{"compound": "LiSc3Al2", "space_group": "No. 227", "system": "N in an interstitial position (N_i)", "method": "DFT (r2SCAN)", "N-induced change in net cell magnetic moment (one atom added) [Bohr magnetons]": -1.29}
{"compound": "Sc2ZrCo", "space_group": "No. 62", "system": "N in an interstitial position (N_i)", "method": "DFT (r2SCAN)", "N-induced change in net cell magnetic moment (one atom added) [Bohr magnetons]": 0.00}
{"compound": "LiSc5Al2", "space_group": "No. 123", "system": "N in an interstitial position (N_i)", "method": "DFT (r2SCAN)", "N-induced change in net cell magnetic moment (one atom added) [Bohr magnetons]": 1.91}
{"compound": "Ca3Ga", "space_group": "No. 62", "system": "N in an interstitial position (N_i)", "method": "DFT (r2SCAN)", "N-induced change in net cell magnetic moment (one atom added) [Bohr magnetons]": -2.82}